Calculated properties

## Lu2Ni2In [P4/mbm, #127]
r2SCAN results
principal EFG component Vzz at the Lu site: 11.6 ×10²¹ V/m²
EFG asymmetry (Lu): 0.21
magnitude of the Lu quadrupole coupling constant: 981 MHz
highest Lu NQR frequency: 209 MHz
principal EFG component Vzz at the Ni site: 6.68 ×10²¹ V/m²
EFG asymmetry (Ni): 0.17